| Formula | Symmetry | Method | Remark | Result |
|---|---|---|---|---|
| tetragonal HfTiAs | I4/mmm | r2SCAN meta-GGA | - | bulk modulus 152 GPa |
| orthorhombic Ag3AsS4 | Pmn21 | r2SCAN meta-GGA | no self-trapped carrier was found | hole self-trapping energy 0.00 eV |
| Li2SnI6 | P-31c | r²SCAN+rVV10 | - | volume 33.9 Å³/atom |
| tetragonal RhIn3 | P42/mnm | r2SCAN meta-GGA | - | volume 22.2 Å³/atom |
| cubic Sr3ZnO | Pm-3m | r2SCAN meta-GGA | - | net magnetic moment 0.00 μB/atom |
| MgZn2-type ZrTc2 | - | r2SCAN meta-GGA | - | density 9.34 g/cm³; energy above competing phases -47 meV/atom; cohesive energy 6.42 eV/atom; states at Fermi level 0.90 per eV per atom |
| monoclinic MgNiSi2 | P21/m | r2SCAN meta-GGA | - | density 3.92 g/cm³; energy above competing phases 35 meV/atom; cohesive energy 4.23 eV/atom; states at Fermi level 0.28 per eV per atom |
| monoclinic U2Al | C2/m | r2SCAN meta-GGA | - | formation energy -0.08 eV/atom |